Calculations on Co2Al3 in P-3m1 with r2SCAN+rVV10 yield a heat of formation of -0.3 eV per atom.